{"formula": "Mn₆CN₂", "sg": "P3̄1m", "xc": "DFT (r2SCAN)", "density of states within about 0.4 eV of the Fermi level [states/eV per atom]": 0.532, "spin polarisation near the Fermi level [%]": -12.97, "largest spin moment on one atom [μB]": 2.531}
{"formula": "ScTa2Al4", "sg": "I4/mmm", "case": "W substituting for Sc, 1 in 4", "xc": "r2SCAN-L", "density of states within about 0.4 eV of the Fermi level [states/eV per atom]": 0.449}
{"formula": "Pd₃Te₄", "sg": "Fd3̄m", "xc": "DFT (LDA)", "density of states within about 0.4 eV of the Fermi level [states/eV per atom]": 0.552}
{"formula": "NiRh₂O₄", "sg": "I4₁/amd", "case": "sulfur on the oxygen site, 1 in 16", "xc": "HLE17", "density of states within about 0.4 eV of the Fermi level [states/eV per atom]": 0.193, "spin polarisation near the Fermi level [%]": -55.08, "net spin moment of the cell [μB]": 8, "largest spin moment on one atom [μB]": 1.532}
{"formula": "LaPtGe₂", "sg": "P2₁/m", "xc": "DFT (r2SCAN)", "density of states within about 0.4 eV of the Fermi level [states/eV per atom]": 0.368}
{"formula": "Pt₃Cu₄", "sg": "R3", "xc": "mBEEF", "density of states within about 0.4 eV of the Fermi level [states/eV per atom]": 0.686}
{"formula": "NbMoSe₄", "sg": "R3m", "case": "neutral niobium antisite on the molybdenum site, 24-atom cell", "xc": "GFN1-xTB (tight binding)", "remark": "doubtful: it relaxed to a cell whose proportions differ from the given one's by over 8%", "density of states within about 0.4 eV of the Fermi level [states/eV per atom]": 0.850}
{"formula": "Ti₆AlCdP", "sg": "P6̄2c", "xc": "DFT-PBEsol", "density of states within about 0.4 eV of the Fermi level [states/eV per atom]": 1.170, "energy of mixing from Ti6Cd2P and Ti6Al2P in the P-62m structure [meV/atom]": 11.69}
{"formula": "Sn₆Se₂S₃", "sg": "C2", "xc": "DFT-PBEsol", "density of states within about 0.4 eV of the Fermi level [states/eV per atom]": 0.310}
{"formula": "MnCrAl2B2", "sg": "C2/m", "xc": "DFT (r2SCAN)", "density of states within about 0.4 eV of the Fermi level [states/eV per atom]": 0.503}
{"formula": "YPdAuIn", "sg": "F-43m", "case": "neutral Pd vacancy, 32-atom cell", "xc": "r2SCAN+SOC", "density of states within about 0.4 eV of the Fermi level [states/eV per atom]": 0.474}
{"formula": "Hf₉Re₄O₃", "sg": "P6₃/mmc", "xc": "DFT (r2SCAN)", "density of states within about 0.4 eV of the Fermi level [states/eV per atom]": 0.564}
{"formula": "Sc₄PdGa₃", "sg": "Pmm2", "case": "neutral scandium vacancy (next to 3 Ga and 4 Pd), 32-atom cell", "xc": "r2SCAN+SOC", "density of states within about 0.4 eV of the Fermi level [states/eV per atom]": 0.706}
{"formula": "Mg₃In", "sg": "P6₃/mmc", "case": "germanium on the indium site, 1 in 12", "xc": "rVV10", "density of states within about 0.4 eV of the Fermi level [states/eV per atom]": 0.437}
{"formula": "Rb₂VCl₅Br", "sg": "I4mm", "xc": "DFT-PBEsol", "density of states within about 0.4 eV of the Fermi level [states/eV per atom]": 0.444, "spin polarisation near the Fermi level [%]": 99.28, "largest spin moment on one atom [μB]": 0.971}
{"formula": "ZrMo2N3", "sg": "P63/mcm", "case": "neutral Mo vacancy, 36-atom cell", "xc": "DFT (LDA)", "density of states within about 0.4 eV of the Fermi level [states/eV per atom]": 0.400}
{"formula": "Zr2V3Ir", "sg": "P63/mmc", "xc": "rev-vdW-DF2", "density of states within about 0.4 eV of the Fermi level [states/eV per atom]": 1.067}
{"formula": "NpAl₂", "sg": "Fd3̄m", "case": "strontium on the neptunium site, 25% Sr", "xc": "optB86b-vdW", "density of states within about 0.4 eV of the Fermi level [states/eV per atom]": 1.613, "spin polarisation near the Fermi level [%]": 65.99, "net spin moment of the cell [μB]": 12.6, "largest spin moment on one atom [μB]": 3.891}
{"formula": "NbW₈", "sg": "I4/mmm", "xc": "WC", "density of states within about 0.4 eV of the Fermi level [states/eV per atom]": 0.427}
{"formula": "AgNbSeS₂", "sg": "Cmc2₁", "xc": "DFT (r2SCAN)", "density of states within about 0.4 eV of the Fermi level [states/eV per atom]": 0.090, "energy of mixing from AgNbSe3 and AgNbS3 in the Cmcm structure [meV/atom]": 0.097}
{"formula": "ZrTa₂N₄", "sg": "Cmcm", "case": "neutral tantalum antisite on the zirconium site, 42-atom cell", "xc": "DFT-PBEsol", "density of states within about 0.4 eV of the Fermi level [states/eV per atom]": 0.340}
{"formula": "MnFeCo₂", "sg": "I4̄m2", "case": "neutral manganese vacancy, 32-atom cell", "xc": "hybrid DFT (HSE06)", "remark": "doubtful: the run may have ended in a false, metastable or unconverged electronic or spin state", "density of states within about 0.4 eV of the Fermi level [states/eV per atom]": 0.265, "spin polarisation near the Fermi level [%]": -31.87, "net spin moment of the cell [μB]": 75.16}
{"formula": "Sr₃SbO₆", "sg": "R3̄", "case": "barium on the strontium site (site 1 of 2), 1 in 12", "xc": "DFT-PBEsol", "remark": "doubtful: the average over energy may be far from the value at the Fermi level itself, and can even change the other way", "density of states within about 0.4 eV of the Fermi level [states/eV per atom]": 0.822}
{"formula": "MnRuRh₂Ga₂", "sg": "Cm", "xc": "DFT-PBEsol", "density of states within about 0.4 eV of the Fermi level [states/eV per atom]": 0.507, "spin polarisation near the Fermi level [%]": 47.08, "largest spin moment on one atom [μB]": 3.275, "energy of mixing from MnRh3Ga2 and MnRu3Ga2 in the Cmmm structure [meV/atom]": -1.057}
{"formula": "pentlandite-type FeCo₈S₈", "xc": "DFT-PBEsol", "density of states within about 0.4 eV of the Fermi level [states/eV per atom]": 0.480}
{"formula": "Ba2Hg", "sg": "I4/mmm", "case": "Ga substituting for Hg, 1 in 9", "xc": "rev-vdW-DF2", "density of states within about 0.4 eV of the Fermi level [states/eV per atom]": 0.916}
{"formula": "mitrofanovite Pt₃Te₄", "case": "rhodium on the platinum site (next to 3 Pt and 3 Te), 16.7% Rh", "xc": "AM05", "density of states within about 0.4 eV of the Fermi level [states/eV per atom]": 0.397}
{"formula": "Pt8Au", "sg": "I4/mmm", "case": "Ga substituting for Pt (next to 1 Au and 11 Pt), 1 in 24", "xc": "BEEF-vdW", "density of states within about 0.4 eV of the Fermi level [states/eV per atom]": 1.306}
{"formula": "HfTa4Nb2C7", "sg": "C2/m", "case": "neutral Ta-on-Nb antisite, 28-atom cell", "xc": "DFT (r2SCAN)", "density of states within about 0.4 eV of the Fermi level [states/eV per atom]": 0.292}
{"formula": "Ca6Ag16N", "sg": "Im-3m", "case": "neutral Ca vacancy, 46-atom cell", "xc": "hybrid DFT (HSE06)", "density of states within about 0.4 eV of the Fermi level [states/eV per atom]": 0.302}
{"formula": "CaAg₆Ga₄", "sg": "P6̄m2", "xc": "vdW-DF3-opt1", "density of states within about 0.4 eV of the Fermi level [states/eV per atom]": 0.362}
{"formula": "MgAu₃Cu", "sg": "C2/c", "case": "lead on the magnesium site, 1 in 6", "xc": "DFT-PBEsol", "density of states within about 0.4 eV of the Fermi level [states/eV per atom]": 0.285}